Compound & Symmetry & Method & Result \\
\hline
tetragonal AsCsMn & No. 129 & r2SCAN+rVV10 shifted to the HSE06 gap & refractive index at 589 nm (across c) 3.40; refractive index at 589 nm (along c) 3.03 \\
K3Lu(PO4)2 & P21/m & r2SCAN shifted to the HSE06 gap & refractive index at 589 nm (at 19° from a) 1.65; refractive index at 589 nm (along b) 1.66; refractive index at 589 nm (at 20° from c) 1.67 \\